First-principles data

* CsAsN2 (Fd-3m): N12-SX theoretical band gap 1.55 eV
* Al2AuPt2Ru (P-4m2, No. 115): mBEEF atomic volume 17.1 Å3/atom